Computed values

* Sn2ZnMgO6 (R3), at 4 gigapascals: PBEsol average electron effective mass 0.24 mₑ
* Sn3Hf3N8 (R-3m), (11-20) in-plane biaxial strain of +2%, no out-of-plane cell relaxation: PBE strain-induced change in total energy 13.51 meV/atom, average in-plane stress (σxx + σyy)/2 (tensile > 0) 7.600 GPa
* TaBiC2 (R3m): PBE+D3(BJ) D_calc 9.277 g cm⁻³, mean nearest-neighbor separation 2.121 Å, lattice parameter along the a axis 3.463 Å, average nearest-neighbor distance at the 3-coordinate Bi site 2.305 Å
* SnGeSi2O8 (Cmm2), [100] axis strained uniaxially by +3.6%: rigid-ion Morse (force field) strain-induced change in total energy 13.18 meV/atom, tension-positive uniaxial stress 11.86 GPa
* Ni5PtFe2 (P4/mmm), [001] axis strained uniaxially by -0.5%: PBE N(E) within ~0.2 eV of EF 0.740 states/eV per atom, DOS spin polarization near EF -60.33 %, largest on-site spin moment 3.025 μB
* AlInTi4O2 (P-6m2): MACE-MPA-0 (machine-learned potential) (remark: without LO-TO splitting) highest optical phonon frequency at Γ 378 cm⁻¹
* PdCoSi2 (P21/m): PBE D_calc 6.882 g cm⁻³, mean nearest-neighbor separation 2.327 Å, lattice parameter along the a axis 5.410 Å, b 3.299 Å, lattice parameter c 5.989 Å, conventional unit-cell parameter β 90.93 °
* FePtNi (Imm2): MACE-MPA-0 (machine-learned potential) minimum optical phonon frequency ω_min at the Γ point (imaginary modes negative) 128.3 cm⁻¹
* ZnMgSSe (R3m): PET-MAD-S 1.6 (machine-learned potential) formation energy from the elements -1.26 eV per atom
* 1T-hafnium(IV) selenide (P-3m1): r²SCAN (remark: doubtful: it includes the strain energy of another functional's geometry) formation energy from the elements -1.55 eV per atom
* Ga2Al2SbAs3 (R3m): PBE elastic stiffness coefficient c44 32.30 GPa
* AlYSc3N5 (R3m): PBE lattice parameter along the a axis 3.199 Å, lattice parameter c 39.00 Å, D_calc 4.624 g cm⁻³, mean nearest-neighbor separation 2.240 Å